Computed values

formula, space group, theory, remark, calculated E_gap [eV]
BaAuO2, C2/m, DFT-r2SCAN, -, 1.5
InPbS3, P-31m, r2SCAN+D3(BJ), doubtful: the gap is so narrow that the bands may be crossed or inverted, 0.0